DFT results

Within r²SCAN+rVV10, a SrTiO3-based perovskite alloy with 2 Ba on the Sr sublattice and 2 Hf on the Ti sublattice per 8 formula units (unstressed Cc phase, one quasi-random configuration, a ≤ b ≤ c in the pseudocubic frame) (remark: not checked against measurements; the cell is polar, so this may be a frozen ferroelectric's response; omits the quantum motion that keeps real SrTiO3 non-polar; includes local shifts around the defects) is found to have an ionic polarization from formal charges of 17.4 μC/cm².

a perovskite BaZrO3 supercell of 8 formula units with 1 Ba replaced by Bi and another 1 by Li (lowest-energy config. found, stress = 0, SG P4mm, pseudocubic a ≤ b ≤ c) was studied in LDA (remark: not checked against measurements; the cell is polar, so this may be a frozen ferroelectric's response; includes local shifts around the defects), where its ionic polarization from formal charges equals 22.6 μC/cm².

Within PBEsol, perovskite-type KTaO3 (biaxially strained (110) film, ε = -2%, Amm2 structure, pseudocubic axes apc ≤ bpc) (remark: not checked against measurements; functionals disagree on whether it's polar; the cell is polar, so this may be a frozen ferroelectric's response; the soft mode is very sensitive to the pseudopotentials) is found to have an ionic polarization from formal charges of 3.1 μC/cm².

Within PBEsol, rutile TiO2 with 1 Zn for Ti and 2 interstitial H in 16 formula units (lowest arrangement found, stress-free, space group P1, the ideal rutile cell's axes a ≤ b) (remark: not checked against measurements; the rutile cell can't hold a distortion that may lower it; functionals disagree on whether it's polar; the cell is polar, so this may be a frozen ferroelectric's response; undoped rutile TiO2 comes out much too soft; includes local shifts around the defects) is found to have an ionic polarization from formal charges of 1.7 μC/cm².

a perovskite BaZrO3 supercell of 8 formula units with 2 O replaced by N and another 1 O removed (most stable configuration found, stress-free, Pm symmetry, pseudocubic setting (a ≤ b ≤ c)) was studied in PBEsol (remark: not checked against measurements; functionals disagree on whether it's polar; the cell is polar, so this may be a frozen ferroelectric's response; its symmetry isn't settled; includes local shifts around the defects), where its ionic polarization from formal charges equals 2.2 μC/cm².

perovskite-type SrTiO3 in which barium replaces 4 of the strontium atoms in 8 formula units (one quasi-random cell, (110) film at 0% biaxial strain, space group Cc, pseudocubic axes a ≤ b) was studied in PBEsol (remark: not checked against measurements; for one orientation of the dopants; the cell is polar, so this may be a frozen ferroelectric's response; omits the quantum motion that keeps real SrTiO3 non-polar; includes local shifts around the defects), where its ionic polarization from formal charges equals 18.9 μC/cm².

Within PBEsol, the RP-type layered perovskite Ba4Ti3O10 ((001)-oriented film under +2% biaxial strain, space group Fmm2 (No. 42), ideal RP cell setting with a ≤ b) (remark: not checked against measurements; the cell is polar, so this may be a frozen ferroelectric's response) is found to have an ionic polarization from formal charges of 23.6 μC/cm².

Within PBEsol, perovskite CaTiO3 with 1 Na for Ca and 1 Nb for Ti in 8 formula units (one quasi-random cell, stress-free, space group P1, pseudocubic axes a ≤ b ≤ c) (remark: not checked against measurements; the perovskite cell's tilts and polarity may come from its cation order; the cell is polar, so this may be a frozen ferroelectric's response; includes local shifts around the defects) is found to have an ionic polarization from formal charges of 13.2 μC/cm².

rutile TiO2 with 1 Be for Ti and 2 Sb for Ti in 16 formula units (lowest arrangement found, stress-free, space group P1, the ideal rutile cell's axes a ≤ b) was studied in PBEsol (remark: not checked against measurements; the rutile cell is partly reconstructed; the rutile cell can't hold a distortion that may lower it; the cell is polar, so this may be a frozen ferroelectric's response; undoped rutile TiO2 comes out much too soft; includes local shifts around the defects), where its ionic polarization from formal charges equals 9.9 μC/cm².

Within r²SCAN+rVV10, an anatase cell of 16 TiO2 units with 1 Sc and 1 P occupying Ti positions (most stable configuration found, fully relaxed cell, P1 symmetry, ideal anatase axes with a ≤ b) (remark: not checked against measurements; the cell is polar, so this may be a frozen ferroelectric's response; includes local shifts around the defects) is found to have an ionic polarization from formal charges of 8.6 μC/cm².

Within r²SCAN+rVV10, boron- and fluorine-doped TiO2 anatase (1 B in place of titanium and 1 F in place of oxygen in 16 formula units) (most stable configuration found, fully relaxed cell, P1 symmetry, ideal anatase axes with a ≤ b) (remark: not checked against measurements; the cell is polar, so this may be a frozen ferroelectric's response; includes local shifts around the defects) is found to have an ionic polarization from formal charges of 11.2 μC/cm².